First-principles data

alpha-Y2TiO5, temperature: 300, grain: 1
functional: hybrid DFT (HSE06)
c-axis lattice thermal conductivity at room temperature from the Boltzmann transport equation with HSE06: 6.26 W/(m K)

ErAgTe2 (P3m1), temperature: 300
functional: hybrid DFT (HSE06)
c-axis lattice thermal conductivity at room temperature from the Boltzmann transport equation with HSE06: 0.73 W/(m K)

Zn2SeS (P3m1), temperature: 300
functional: hybrid DFT (HSE06)
c-axis lattice thermal conductivity at room temperature from the Boltzmann transport equation with HSE06: 16.56 W/(m K)

Sc4TeS5 (C2/m), temperature: 300
functional: hybrid DFT (HSE06)
c-axis lattice thermal conductivity at room temperature from the Boltzmann transport equation with HSE06: 2.68 W/(m K)

AlGeP (R3m), temperature: 300
functional: hybrid DFT (HSE06)
c-axis lattice thermal conductivity at room temperature from the Boltzmann transport equation with HSE06: 28.21 W/(m K)

Be2PbGeAs4 (I-4), temperature: 300
functional: hybrid DFT (HSE06)
c-axis lattice thermal conductivity at room temperature from the Boltzmann transport equation with HSE06: 18.74 W/(m K)

Ga4GeSb2Te (I-4), temperature: 300
functional: hybrid DFT (HSE06)
c-axis lattice thermal conductivity at room temperature from the Boltzmann transport equation with HSE06: 11.26 W/(m K)

Mg2ZnO3 (Immm), temperature: 300
functional: hybrid DFT (HSE06)
c-axis lattice thermal conductivity at room temperature from the Boltzmann transport equation with HSE06: 15.99 W/(m K)

K3NdSb2O6 (P-3), temperature: 300
functional: hybrid DFT (HSE06)
c-axis lattice thermal conductivity at room temperature from the Boltzmann transport equation with HSE06: 0.69 W/(m K)

BaTe2 (I4/mcm), temperature: 300
functional: hybrid DFT (HSE06)
c-axis lattice thermal conductivity at room temperature from the Boltzmann transport equation with HSE06: 1.29 W/(m K)

Hg4BeSe5 (I-4), temperature: 300
functional: hybrid DFT (HSE06)
c-axis lattice thermal conductivity at room temperature from the Boltzmann transport equation with HSE06: 0.97 W/(m K)

CuHg2InS4 (I-42m), temperature: 300
functional: hybrid DFT (HSE06)
c-axis lattice thermal conductivity at room temperature from the Boltzmann transport equation with HSE06: 1.53 W/(m K)